First-principles data

In5GaAs4Sb2 (space group Pmm2) by PET-MAD-S 1.6 (machine-learned potential) (remark: without LO-TO splitting) => top zone-centre optical mode 239 cm-1
Pd8Zn2Bi (space group C2/m) by PET-OMat-S (machine-learned potential) (remark: without LO-TO splitting) => top zone-centre optical mode 202 cm-1
BaZn2Si (space group P63/mmc) by PET-OMat-S (machine-learned potential) (remark: without LO-TO splitting) => top zone-centre optical mode 205 cm-1
platinum monosulfide (space group P42/mmc), -1.5% (001) biaxial strain by LDA (remark: without LO-TO splitting) => top zone-centre optical mode 496 cm-1
AgAuZnSiS4 (space group I-4) by PBEsol (remark: without LO-TO splitting) => top zone-centre optical mode 492 cm-1
SrIrNiBiSb (space group P4/nmm) by PET-OMat-S (machine-learned potential) (remark: without LO-TO splitting) => top zone-centre optical mode 217 cm-1
PbZn4S2Te3 (space group Cm) by PET-OMAD-S (machine-learned potential) (remark: without LO-TO splitting) => top zone-centre optical mode 327 cm-1
InGaSeTe (space group R3m) by PET-OMAD-S+D3(BJ) (machine-learned potential) (remark: without LO-TO splitting) => top zone-centre optical mode 256 cm-1
Pd12CoSn3 (space group P4/mmm) by MACE-MPA-0 (machine-learned potential) (remark: without LO-TO splitting) => top zone-centre optical mode 204 cm-1
TaRu7 (space group Fm-3m) by SevenNet-0 (machine-learned potential) (remark: without LO-TO splitting) => top zone-centre optical mode 224 cm-1
Nb15Cr (space group Cmmm) by MACE-MPA-0 (machine-learned potential) (remark: without LO-TO splitting) => top zone-centre optical mode 219 cm-1
AuInSTe (space group R3m) by PET-OMat-S (machine-learned potential) (remark: without LO-TO splitting) => top zone-centre optical mode 187 cm-1
NbRuN (space group P4/nmm) by HSE06 (remark: without LO-TO splitting) => top zone-centre optical mode 644 cm-1
Hf2Zr2CN3 (space group P3m1) by MACE-MPA-0 (machine-learned potential) (remark: without LO-TO splitting) => top zone-centre optical mode 631 cm-1
Sr2SiCN4 (space group C2/m), -1.6% (001) biaxial strain by PBEsol (remark: without LO-TO splitting) => top zone-centre optical mode 2017 cm-1
CdTiN2 (space group I-42d) by MACE-MPA-0 (machine-learned potential) (remark: without LO-TO splitting) => top zone-centre optical mode 747 cm-1
C3H6S (space group P21/c), external pressure of 1.5 GPa by r2SCAN+D3(BJ) (remark: without LO-TO splitting) => top zone-centre optical mode 3133 cm-1
C8O4Te2 (space group Pnnm), +2% (001) biaxial strain by HSE06+D3 (remark: without LO-TO splitting) => top zone-centre optical mode 1900 cm-1
Pb2Sn2STe3 (space group P4mm) by PET-OMat-S (machine-learned potential) (remark: without LO-TO splitting) => top zone-centre optical mode 216 cm-1
C20H13Br2As (space group P-1) by rVV10 (remark: without LO-TO splitting) => top zone-centre optical mode 3116 cm-1
Pb4GeSTe4 (space group I4mm) by PET-OMat-S (machine-learned potential) (remark: without LO-TO splitting) => top zone-centre optical mode 272 cm-1
Au2InGaTe4 (space group I-42m) by PET-OMAD-S (machine-learned potential) (remark: without LO-TO splitting) => top zone-centre optical mode 196 cm-1
KAsN2 (space group Fd-3m) by PET-OMAD-S (machine-learned potential) (remark: without LO-TO splitting) => top zone-centre optical mode 1112 cm-1
Pd2NiSi2 (space group P3m1) by PET-OMat-S (machine-learned potential) (remark: without LO-TO splitting) => top zone-centre optical mode 355 cm-1